DFT results

| Compound | Symmetry | System | Theory | Remark | Result |
|---|---|---|---|---|---|
| a 4-atom Al cluster on hydroxylated monoclinic HfO2(-111), with 2.3 terminal OH and 2.3 bridging OH per nm² | - | lowest form found, unreacted with the surface | r²SCAN+rVV10 | this method missed its lab check | per-atom dissociation energy of the supported cluster into isolated adatoms 0.29 eV; energy per metal atom referenced to the bulk phase of the metal 1.00 eV; cohesive energy per atom of the adsorbed cluster, including its bonding to the surface, vs. free atoms (positive = bound) 2.73 eV |
| zinc-blende GaAs | F-43m | Ta on Ga's site, charge +1, spin 1/2, about D2d symmetry, nucleus: As with 4 Ga at 2.44 to 2.46 Å, 6.2 Å from the atom with the most spin, mean of 8 alike | PBEsol on HSE06 geometries | - | eQV_zz/h at the ⁷⁵As nucleus 8.29 MHz; spin-up minus spin-down electron count in the atom's Voronoi cell 0.004 electrons |
| CuI | F-43m | in tension along [111], other stresses relaxed | r2SCAN meta-GGA | - | deformation energy ΔE at 1% strain in tension 0.5 meV atom⁻¹; deformation energy ΔE at 2.5% strain in tension 3.0 meV atom⁻¹; deformation energy ΔE at 5% strain in tension 12.0 meV atom⁻¹; deformation energy ΔE at 7.5% strain in tension 26.7 meV atom⁻¹; deformation energy ΔE at 10% strain in tension 46.3 meV atom⁻¹; deformation energy ΔE at 12.5% strain in tension 70.8 meV atom⁻¹ |
| a-SiO2 (4.1 OH/nm²) | - | band of the antisymmetric Si-C stretch of CH3 bonded to Si (mixed with the rock of CH3 bonded to Si; skeletal bend at Si bonded to two C, N and O; one mode per cell) at the reacting site after the step O-H* + SiMe3(NEt2) → O-SiMe2(NEt2)* + CH4, 1.5 nm² cell | r²SCAN+rVV10 | such values missed their lab check in r2SCAN+rVV10; one small patch, and a learned potential made the glass; the product may have lower forms | harmonic vibrational frequency 799 cm^-1; harmonic band position after H → D exchange 719 cm^-1 |
| reaction Si2H6* → SiH3SiH2* + H* on Ru/Si-terminated CsCl-type RuSi(110) with 2.1 trimethylenemethane (tmm) per nm² preadsorbed | - | 0.97 nm² cell, tmm: trimethylenemethane | harmonic transition-state theory on rev-vdW-DF2 | this method missed its lab check on clean surfaces' barriers | log10 of the reactive uptake coefficient at 300 °C, excluding site blocking by the layer 0.0 |
| B–O bond cleavage in B(OH)2-OSi(OH)3 (a borosilicate glass cluster model) by H3PO4 in aqueous solution | - | no further explicit waters, etchant at 1 mol/L, associative path | ωB97M-V/SMD//B3LYP-D4 | this method missed its lab check | contribution of the gas-phase electronic energy to Δ‡G at T = 25 °C -19.5 kJ mol⁻¹; implicit solvation contribution to the free energy barrier at 25 °C 30.9 kJ mol⁻¹; zero-point vibrational energy (ZPVE) contribution to the Gibbs energy of activation at 25 °C -8.3 kJ mol⁻¹; thermal enthalpy correction to ΔG‡ (excluding ZPE) at 25 °C 0.8 kJ mol⁻¹; entropic contribution (−TΔS‡) to the Gibbs free energy of activation at 25 °C 48.3 kJ mol⁻¹ |
| Co6 cluster adsorbed on the clean (-111) surface of monoclinic ZrO2 | - | lowest form found, unreacted with the surface | r²SCAN+rVV10 | this method missed its lab check; rests on an intact structure that is metastable against reacting with the surface | per-atom dissociation energy of the supported cluster into isolated adatoms 1.24 eV; adatom detachment energy (one atom, final state an isolated adatom) 1.83 eV |
| displacement of 2 H2O from [Sr(H2O)9]²⁺(aq) by C3H2O4²⁻(aq) to form [Sr(C3H2O4)(H2O)7](aq) | - | ligand, in any protonation state: malonate | ωB97M-V/C-PCM//B3LYP-D4 with no outer waters | the same calculation in ωB97M-V/SMD missed its lab check | decadic logarithm of the complexation constant at 25 °C 10.9 |
| SiI2N(CH3)2* → N(CH3)2* + SiI2* on the Mo/Si-terminated tetragonal MoSi2(110) surface | - | - | harmonic transition-state theory on r²SCAN+rVV10//rev-vdW-DF2 | the same calculation in rev-vdW-DF2 missed its lab check on barriers; the barrier may be far too high, as the path may not begin at the reactant's lowest pose | log10 of the reverse reaction rate per site in s⁻¹ at unit coverages and 300 °C 4.6 |
| tungsten disilicide | I4/mmm | Fe on the W site, rich limits set by the pure elements or spontaneous vacancies, ignoring other compounds | PBEsol on r²SCAN geometries | not checked against measurements; may not be converged with the cell's size | heat of solution of bulk iron at the W-rich limit 0.97 eV; heat of solution of bulk iron at the Si-rich limit -0.37 eV |
| SnSSe/PtSe2 heterobilayer (SnSSe on top, S-Sn-Se from the bottom) with the top layer slid 5/12 of the long cell diagonal from AbC CbA stacking | - | sites lettered from the bottom, anions in capitals, strained to a common lattice, AbC AcB is at 1/3 | r²SCAN+rVV10 | not checked against measurements | stacking energy ΔE_stack relative to the AbC AcB registry 8.48 meV per unit cell; van der Waals gap (distance between facing atomic planes) 3.133 Å; potential step (top vacuum minus bottom vacuum) 396.0 mV |
| the reaction Hf(NH3)CpCl2* → HfCpCl2* + NH3* on Hf/N-terminated HfN(100) | - | - | harmonic transition-state theory on r²SCAN+rVV10//rev-vdW-DF2 | the same calculation in rev-vdW-DF2 missed its lab check on barriers | log10(k1/s⁻¹), forward step, T = 200 °C 12.0; log10(k1/s⁻¹), forward step, T = 300 °C 12.3; log10(k1/s⁻¹), forward step, T = 400 °C 12.4; log10 of the reverse reaction rate per site in s⁻¹ at unit coverages and 300 °C 4.4 |
| 5-atom Al cluster on β-Si3N4(10-10) with 4.5 NH2 and 4.5 NH per nm² | - | lowest form found, unreacted with the surface | DFT (PBEsol) | the same calculation in r2SCAN+rVV10 missed its lab check | energy per metal atom referenced to the bulk phase of the metal 1.34 eV; cohesive energy per atom of the adsorbed cluster, including its bonding to the surface, vs. free atoms (positive = bound) 2.47 eV; binding energy relative to separate adsorbed clusters of 3 and 2 atoms (positive if bound) 1.99 eV |
| exchange reaction SiBr4(g) + In(CH3)3(g) → SiBr3CH3(g) + In(CH3)2Br(g) | - | - | ωB97X-D3(BJ) | - | Si-C distance (new bond, first product) 1.84 Å; Mayer bond order of the new Si-C bond in the first product 1.20; Si Hirshfeld charge (first product) 0.30 e; In-Br distance (new bond, second product) 2.49 Å; MBO of the newly formed In–Br bond in product 2 0.93; In Hirshfeld charge (product 2) 0.59 e |
| F-covered AlN(0001) (3 F per 4 topmost Al) | - | surface Al atom (bonded to 3 N, and to Cl of the adsorbate; 1.7 Å below the adsorbate-free surface's top heavy atom) beside reacted SiH2Cl2 (split into ClH2Si (on Al and F) and Cl (on Al)), coverage 1.00 per nm² | HSE06 ΔSCF on r²SCAN+rVV10 geometries | its lab check passed, but had no case like this; the slab has an unscreened polarization field; the slab's own field lowers the top's lines by roughly 0.55 eV against the substrate's; its calibration, in a metal, may not carry over; other products may be lower | BE(Al 2p3/2) relative to E_vac of the surface prior to adsorption (single-line experimental calibration) 79.86 eV |
| amorphous In-Ga-Zn-O (In:Ga:Zn = 2:3:1) | - | Ga atom (bonded to 4 O; to 5 O without the defect; 2.49 Å from the defect) at an O vacancy holding two H (charge 0; as two H on metals; the missing O was bonded to 2 In and 2 Ga; nearest metals Ga at 2.2 Å, In at 2.3 Å, In at 2.4 Å, Ga at 2.5 Å and In at 3.4 Å) | r2SCAN meta-GGA | such values missed their lab check; a learned potential made the glass; the sign means little, as η is near 1 | ⁷¹Ga quadrupole coupling constant (C_Q) 14.4 MHz; ηQ 0.99 |
| In-Zn-O in the amorphous phase (In:Zn at. ratio 1:3) | - | O atom (neighbours Zn at 2.01 Å (which has 4 O), Zn at 2.04 Å (3 O), Zn at 2.05 Å (4 O), Zn at 2.10 Å (4 O), Zn at 2.44 Å (5 O); 3.21 Å from the defect) at an O vacancy with one H 2.2 Å away (charge -1; as H on metal; the missing O was bonded to 1 In and 3 Zn; the metals nearest to the vacant site are Zn at 1.6 Å, In at 1.9 Å, Zn at 2.1 Å, Zn at 2.2 Å and Zn at 3.2 Å) | HSE06 ΔSCF on r²SCAN geometries | not checked against measurements; a learned potential made the glass; the structure isn't a minimum in HSE06; it may ionize in a larger cell; metals trap two of the electrons, and in HSE06 such forms are almost never as stable as charge +1; without the cell's charged background, about 0.2 eV higher per unit of positive charge | ΔBE(O 1s) relative to the O mean in the defect-free film -0.50 eV |
| SiF3CH3 on a C54 TiSi2(131) surface terminated by both Si and Ti atoms (indexed with a < b < c) | - | - | RPBE//rev-vdW-DF2 | the same calculation in rev-vdW-DF2 missed its lab check | adsorption energy (negative values indicate binding) -0.19 eV; formation energy referenced to gas-phase CH4, SiH4, HF and H2 -3.56 eV |
| β-gallium oxide | C2/m | complex formed by Al on the Ga site and Zr on the Ga site, charge +1, on the Ga site with 6 O at 1.94 to 2.07 Å, atom: Al with 6 O at 1.86 to 2.03 Å, part of the defect | PBEsol ΔSCF on r²SCAN geometries | such values missed their lab check, which had only other elements | Al 2p binding energy minus that of aluminum substituting for gallium in charge state 0 0.44 eV |
| dissociation of adsorbed HCHO into HCO* and H* on Ru(0001) bearing 1.3 2,3-dimethyl-1,3-butadiene per nm² | - | 1.59 nm² cell, dmbd: 2,3-dimethylbutadiene | harmonic transition-state theory on optB88-vdW//rev-vdW-DF2 | the same calculation in rev-vdW-DF2 missed its lab check on clean surfaces' barriers | log10(k1/s⁻¹), forward step, T = 200 °C 12.0; log10(k1/s⁻¹), forward step, T = 300 °C 12.3; log10(k1/s⁻¹), forward step, T = 400 °C 12.5 |
| Pmc21 MgZnO2 doped with 2.6×10^21 cm^-3 H on O sites (6.25% substitution) | - | ordered alloy, periodic array of neutral dopants, site beside 2 Mg and 2 Zn, at the undoped r2SCAN lattice, site symmetry m, no spin-orbit coupling | TASK on r²SCAN geometries | not checked against measurements; another form is close in energy, and other methods may prefer it | v_doped/v_undoped (band velocity at the Fermi surface, supercell folding corrected) 0.85; spectral weight retained by the unfolded band at EF 79 %; H character of the band at the Fermi surface 1.4 %; fraction of the band on the replaced host atom prior to doping, at the Fermi surface 3.5 % |
| platinum dialuminide | Fm-3m | V_Pt–Br complex, Br next to 8 Al | RPBE on rescaled r²SCAN geometries | not checked against measurements; the lowest interstitial has a host atom off its site, which may take a high barrier to reach; in the undisturbed crystal it would dissolve less, bind to vacancies much more strongly and perhaps move faster | binding energy of interstitial bromine to the vacancy excluding ZPE (positive for attraction) 2.27 eV; Br–vacancy binding energy (relative to interstitial Br, positive for attraction, with r2SCAN ZPE correction) 2.27 eV |
| P on N's site beside a vacancy of N in free-standing monolayer h-BN | - | - | rev-vdW-DF2 | depends on the cell's size; a lower bound, as the guest's own compounds aren't counted; not checked against measurements | formation energy for q = 0, B-rich, with μ_P set by black P 5.47 eV; formation energy for q = 0, N-rich, with μ_P set by black P 10.57 eV |
| hexagonal lanthanum oxide | P-3m1 | complex formed by Ge on the La site and the O self-interstitial, charge 0, spin 1/2, about C1 symmetry, nucleus: O with 1 Ge at 1.76 Å and 3 La at 2.55 to 3.11 Å, part of the defect, 2.19 Å from the atom with the most spin | HSE06 hybrid DFT | this charge is never the stable one | ¹⁷O principal hyperfine coupling constant (smallest in magnitude) -3.89 MHz; intermediate-magnitude principal value of the ¹⁷O hyperfine tensor -4.10 MHz; oxygen-17 hyperfine interaction tensor eigenvalue farthest from zero -199 MHz; core-polarization contribution to the ¹⁷O isotropic hyperfine coupling constant 55.8 MHz |
| platinum | Fm-3m | Zr_Pt at the unstable stacking fault along the 1/6[11-2] slip path on (111) | PBEsol on r²SCAN geometries | not checked against measurements | segregation energy at the site closest to the fault plane (negative = bound) -0.139 eV; segregation energy at the lowest-energy site near the fault (negative = bound) -0.147 eV |
| (CH3)2NNH2(ads) on CH2CHCH2-precovered Ir(111) with a CH2CHCH2 areal density of 2.9 × 10^14 cm⁻² | - | 1.03 nm² cell | rev-vdW-DF2 | - | sum of net atomic Bader charges over the adsorbate 0.26 e; Δφ on adsorption -0.68 eV; highest harmonic vibrational frequency of the adsorbate 3319 cm^-1 |
| reconstructed hydroxylated tetragonal SrTiO3(001), SrO-terminated, with OH bridging two Sr and lattice OH, after replacing 0.8 OH per nm² by F | - | 1.21 nm² cell | r²SCAN+rVV10 | - | energy of the highest occupied electronic state in the slab's upper half, with the vacuum level at zero -5.24 eV; conduction band minimum of the slab's upper half relative to vacuum -2.66 eV |
| diamond(111) with each outermost C atom bearing one H | - | ordered monolayer of the alkene C6H12 (C-H* + R-CH=CH2 → C-CH2CH2R*, R = butyl), 5.21 molecules per nm², 2 per cell | rev-vdW-DF2 | this kind of calculation missed its lab check; such tilts were far too large | mean tilt angle θ of the tails relative to the surface normal 13.5 degrees |
| 4H-SiC | P63mc | Ge on Si's site next to a vacancy of C, 4H polytype, charge 0, on the C site with 4 Si at 1.89 Å and the Si site with 4 C at 1.89 to 1.90 Å | r2SCAN meta-GGA | the vacancy's electrons may be shared out unevenly | net Bader charge of one carbon atom located 3.6 Å from the centre of the defect -2.68 e; mean Bader charge on 2 C atoms at 3.9 Å from the defect centre -2.78 e; mean Bader charge on 2 Si atoms at 4.9 Å from the defect centre 2.72 e; net Bader charge of one silicon atom located 5.2 Å from the centre of the defect 2.73 e |
| near-interface interstitial H atom in the pseudomorphic Al0.25Ga0.75As-on-GaAs(001) stack | - | 5.7 Å into the GaAs from interface 1, bonded to 1 As + 1 Ga at charge +1, bonded to 1 Ga at charge -1, Fermi level at the VBM of GaAs, against H2 molecules | HISS | one site in one model; its depth differs with its charge; not checked against measurements | formation energy for a defect charge of -1 2.70 eV |
| amorphous In-Ga-Zn-O (In:Ga:Zn = 3:2:1) | - | O atom (neighbours Ga at 1.86 Å (which has 4 O), In at 2.14 Å (5 O), In at 2.17 Å (5 O); 2.06 Å from the defect) at an O vacancy (charge +2; the missing O was bonded to 3 In; nearest metals In at 2.0 Å, In at 2.3 Å, In at 2.4 Å, Ga at 3.1 Å and Ga at 3.4 Å) | LAK on r²SCAN geometries | such values missed their lab check; a learned potential made the glass; the sign means little, as η is near 1 | oxygen-17 quadrupolar coupling C_Q -3.58 MHz; ηQ 0.88 |
| zircon (ZrSiO4) | - | Ag in an interstitial position | DD-RSH-CAM | this charge state isn't settled | dNN(Ag–O) at q = -2 2.26 Å; dNN(Ag–Si) at q = -4 2.39 Å; dNN(Ag–Si) at q = -5 2.40 Å |